Computed values

We ran HSE06 hybrid DFT on In2Ga3AlAs3P3 (Cm) and found that its computed VBM–CBM gap is 1.60 eV.
When Ga substituting for Cd (site 6 of 6) in Cd6SSe3Te2 (P3m1) (16.7% Ga) is calculated with r2SCAN meta-GGA, the lattice parameter along the a axis is 4.454 angstrom, the lattice parameter c is 20.95 angstrom, the average bond length at the dopant site (4 nearest neighbors) is 2.601 angstrom and the atomic volume change ΔΩ/Ω0 is -1.105 %.
When Sn4Ge2HfSiO16 (Fmmm) is calculated with GGA-PBE, the volume is 11.3 Å^3/atom.
We ran DFT-LDA on Mg2SSe (R3m) and found that its computed Eg (direct) is 2.382 eV.
When the (11-20) surface of CdHgSe2 (P3m1) (4.3 Å film) is calculated with PW91, the CBM depth below vacuum is 3.53 eV.
We ran GGA-PBE on the (100) surface of CoAuSi2 (Pmn21) (5.3 Å film) and found that its surface energy σ is 1.26 J m-2.
We ran GGA-PBEsol on Al substituting for Si (site 1 of 12) in SnGe3Si12 (Cm) (1 in 36) and found that its lattice parameter along the a axis is 17.13 angstrom, its b is 3.918 angstrom, its lattice parameter c is 13.02 angstrom, its average bond length at the dopant site (4 nearest neighbors) is 2.426 angstrom and its atomic volume change ΔΩ/Ω0 is 0.501 %.
We ran GGA-PBEsol on the (110) surface of Fe2Co2PtNi (P4/mmm) (8.2 Å film) (remark: doubtful: it includes the strain energy of another functional's geometry) and found that its surface energy σ is 2.53 J m-2.
We ran GGA-PBE on TiTaSi₄ (F222, No. 22) and found that its electronic DOS in a window of about ±0.4 eV centered on the Fermi energy is 0.276 states/eV per atom.
We ran r2SCAN meta-GGA on Sc2GaN3 (Cmc21) and found that its static relative permittivity is 21.2.
When Mg2Zn2TeSe3 (Fmm2) is calculated with GGA-PBE, the computed largest gap near EF is 1.530 eV and the computed E_gap (HOMO-LUMO) is 1.530 eV.
When a (110)-oriented chalcopyrite copper aluminum ditelluride surface (10.8 Å film) is calculated with r2SCAN meta-GGA, the CBM depth below vacuum is 4.06 eV.
When a neutral Ge vacancy (site 2 of 5) in SnGe5Si2 (P3m1) (32-atom cell) is calculated with GFN1-xTB (tight binding), the electronic DOS in a window of about ±0.4 eV centered on the Fermi energy is 0.102 states/eV per atom.
When MgAl (R3̄m, No. 166) is calculated with GGA-PBEsol, the bulk modulus B is 55 GPa.
When hafnium silicate (P2, No. 3) is calculated with r2SCAN meta-GGA, the E_form is -3.23 eV per atom. In experiments on HfSiO4 (hafnon (zircon structure), I41/amd), the formation enthalpy is -2050.6 kJ/mol (298 K, drop solution calorimetry).
We ran HSE06@PBE on Ag₂TaNbO₆ (R3̄, No. 148) and found that its computed largest gap near EF is 3.418 eV and its computed E_gap (HOMO-LUMO) is 3.418 eV.
We ran GGA-PBEsol on NaLiTaNbO₆ (R3, No. 146) and found that its bulk modulus B is 107 GPa.
When a neutral O-site vacancy in CrGaO₃ (R3c, No. 161) (40-atom cell, from the pure elements) is calculated with GGA-PBEsol, the energy of formation is 4.84 eV.
We ran GGA-PBEsol on a (110)-oriented Ti₄AgCu surface (P4/mmm, No. 123) (4.1 Å film) and found that its surface energy σ is 2.00 J m-2.
When a Si dopant on a Ga site (next to 4 As) in Ga₃Al₂P₃As₂ (Cm, No. 8) (1 in 9) is calculated with PBE+D3(BJ) (remark: doubtful: it includes the strain energy of another functional's geometry), the substitutional energy is 1.41 eV.
When a (001)-oriented rock-salt lanthanum monotelluride surface (Fm3̄m, No. 225) (16.2 Å film) is calculated with DFT-LDA, the electronic DOS in a window of about ±0.2 eV centered on the Fermi energy is 0.683 states/eV per atom.
We ran r2SCAN+rVV10 on NbMoSn₂S₅Se₃ (Cm, No. 8) and found that its volume is 23.2 Å^3/atom.
When a (112̄0)-oriented ordered Hg₀.₈Zn₀.₂Te surface (R3m, No. 160) (9.1 Å film) is calculated with r2SCAN meta-GGA, the CBM depth below vacuum is 4.10 eV.
When a Ga dopant on a Hg site in ordered Hg₀.₅Zn₀.₅Se (R3m, No. 160) (under -1% of biaxial strain in the (0001) plane ({111} on the underlying cubic axes), 1 in 7) is calculated with DFT-LDA (remark: doubtful: it includes the strain energy of another functional's geometry), the substitutional energy is -0.28 eV.